Simulation summary

With DFT (PBEsol), we obtain for MnFePtAl [F-43m] a Debye temperature from elastic constants of 400.3 K.